Simulation summary

Compound & Space group & Theory & Remark & Mixing enthalpy with respect to R$\bar{3}$c LaNiO$_{3}$ and R$\bar{3}$c CeNiO$_{3}$ [meV atom⁻¹] \\
\hline
rhombohedral Ce1 La1 Ni2 O6 & R32 & PET-OMat-S (machine-learned potential) & doubtful: the cell and its end members may not have kept one structure & 6.765 \\